Computed values

crystal	space group	case	method	result
Rh20As3P8	P4/mmm, tetragonal	-	r²SCAN	net magnetization 0.00 Bohr magnetons per atom
Nb4Sr3O12	Pmma, orthorhombic	(010) slab	RPBE	ΔE_H (RPBE) -0.18 eV
Ga3Tl2Li3K4F18	R-3m, rhombohedral	-	r²SCAN	r2SCAN-calculated ε_inf 2.37
SnHfO4	Cmmm, orthorhombic	-	r²SCAN	single-particle level of the hole polaron measured from the VBM 1.39 eV; energy gain upon hole self-trapping 0.29 eV; depth of the self-trapped hole level on O 1.39 eV